First-principles data

Calculations on BaNi3FeO8 in C2/m (evaluated at temperature T = 600 K) with r2SCAN+U yield a v_median of heat carriers along the axis of largest κ of 3.2 km s⁻¹ and a median relaxation time of heat-carrying phonons along the highest-κ direction of 2.2 ps. With r2SCAN+U and HSE06, we obtain for melilite-type Ba2FeGe2O7 an ω_LO,max of 845 cm-1.